Computed values

titanium monoaluminide (P4/mmm), Ar hopping between interstitial positions, in the fastest direction, within the (001) plane / PBEsol + harmonic transition-state theory on rescaled r2SCAN geometries and vibrations (remark: not checked against measurements; run without spin, though r2SCAN would give the crystal moments; most of the impurity would be trapped at vacancies, so a measured diffusivity would be lower; reaching this path from the most stable site may cost more) / base-10 logarithm of the diffusivity D (m²/s) at 100 °C -24.3 / base-10 logarithm of the diffusivity D (m²/s) at 400 °C -16.0 / base-10 logarithm of the diffusivity D (m²/s) at 800 °C -12.1 / effective activation energy of diffusivity, −kB d(ln D)/d(1/T), at 400 °C 1.38 eV / log₁₀[D₀/(m² s⁻¹)] at 400 °C -5.7
CuAu-I ordered GaInAs2, Br_i, an ordered alloy, in the lowest form on its migration path / HSE06 (remark: not checked against measurements) / relaxation volume in charge state -1 with the Fermi level at the valence band maximum 26.5 Å^3 / relaxation volume at charge -1, Fermi level at the bottom of the conduction band 9.9 Å^3
bromellite (beryllium monoxide), B_Be, net spin 1 μB at charge 0 and 0 μB at charge -1 / HISS (remark: one charge is never the lowest (negative U); such values missed their lab check) / E(q = 0, Req of q = -1) − E(q = 0, Req of q = 0) 2.70 eV / Huang-Rhys parameter for charge state 0, from the relaxed geometry of charge state -1 30 / effective mode energy in charge state 0, one-dimensional 0/-1 configuration coordinate 87 meV / E(q = -1, Req of q = 0) − E(q = -1, Req of q = -1) 2.65 eV / Huang-Rhys parameter for charge state -1, from the relaxed geometry of charge state 0 25 / effective mode energy in charge state -1, one-dimensional 0/-1 configuration coordinate 101 meV
the gas-phase ion-pair formation e⁻ + Hf(NMe2)(OH)3 → Hf(OH)3⁻ + NMe2⁺ (rearranged) + e⁻ / B2GP-PLYP-D3(BJ)//ωB97X-D3(BJ) (remark: not checked against measurements) / 0 K thermochemical limit for the reaction 9.30 eV
OH-terminated α-cristobalite SiO2(101) with 4.9 single Si-OH groups per nm², band of the O-H stretch of weakly hydrogen-bonded OH bonded to Si (one mode per cell) at the reacting site before the step Hf-O-H* + SiMe3(NMe2) → Hf-O-SiMe3* + HNMe2 (earlier: HfCl4 binds at O-H and loses Cl as HCl, then H2O replaces the grafted group's Cl with OH, releasing HCl (three times)), 1.6 nm² cell / r2SCAN+rVV10 (remark: such values missed their lab check in r2SCAN+rVV10) / band position (harmonic approximation) 3683 1/cm / ω_harm (D in place of H) 2683 1/cm
Cl-saturated Si(100)-2×1 (two Cl per dimer, one on each Si), band of the Si-Cl stretch of Cl bonded to Si (the higher in wavenumber of 2 such; one mode per cell), 1.2 nm² cell / r2SCAN+rVV10 (remark: not checked against measurements) / integrated IR absorption intensity per cell, polarised along the surface normal 100 km/mol
Si-N cleavage reaction in silicon nitride wet etching by aqueous HF2⁻ (model cluster Si(OH)3-NH2), 1 further explicit water, etchant at 1 mol/L, associative path / B3LYP-D4/C-PCM (remark: this method missed its lab check; with so few waters the barrier may be far off; ωB97M-V's Si-N barriers are far below those from measured etch rates) / Gibbs free energy at 25 °C of the upper point relative to the lower point (points taken from the ωB97M-V barrier) 60.1 kJ mol⁻¹
amorphous InGaZnO4 of low density (5.24 g/cm³), O atom (bonded to 3 In and 1 Zn; to 2 In and 2 Zn without the defect; 3.03 Å from the defect) at an O vacancy with one H 4.2 Å away (charge -1; as H on metal; the missing O was bonded to 2 In and 1 Zn; the metals nearest to the vacant site are In at 1.6 Å, In at 1.8 Å, Zn at 2.2 Å, Zn at 2.6 Å and In at 3.4 Å) / r2SCAN (remark: such values missed their lab check; a learned potential made the glass; metals trap two of the electrons, and in HSE06 such forms are almost never as stable as charge +1) / C_Q (e²qQ/h) of ¹⁷O 2.18 MHz / quadrupolar asymmetry 0.70
Co diffusion along the Σ27 (115)[1-10] symmetric tilt grain boundary in fcc Cu / RPBE (remark: the same calculation in r2SCAN missed its lab check; may depend on the cell's width) / activation energy in the easiest direction minus the bulk value -0.63 eV / lowest grain-boundary diffusion activation energy relative to bulk, including the segregation energy -0.60 eV
trimolybdenum silicide (Pm-3n), Mn_Si, rich limits set by the pure elements or spontaneous vacancies, ignoring other compounds / r2SCAN (remark: not checked against measurements) / defect formation energy of dissolved Mn, Mo-rich chemical potentials, bulk Mn reference 0.08 eV / defect formation energy of dissolved Mn, Si-rich chemical potentials, bulk Mn reference 1.40 eV
gaseous Me2CO, name: acetone / binary-encounter-Bethe (BEB) theory on G0W0 levels//ωB97X-D3(BJ) (remark: not checked against measurements) / total EI cross section (70 eV) 9.31 Å² / total EI cross section (100 eV) 9.26 Å² / total EI cross section (200 eV) 7.55 Å² / total EI cross section (500 eV) 4.52 Å² / total EI cross section (1000 eV) 2.76 Å²
zinc-blende GaAs (F-43m), interstitial Zn, charge +1, 1 unpaired electron, no free-carrier scattering, 1e20 defects/cm³ / PBEsol (partly with r2SCAN force constants) + T-matrix and Boltzmann transport (remark: the same calculation in r2SCAN missed its lab check on dopants that give free carriers; the defect's scattering is probably a little low; leaves out scattering by the defect's spin or reorientation; from a small supercell, whose images affect the defect strongly) / loss of lattice thermal conductivity (LTC) at room temperature 39 % / increase in inverse thermal conductivity at room temperature 18 m K/kW